DFT results

Sc2TiB4N (R-3m) | r2SCAN | incompressibility: 219 GPa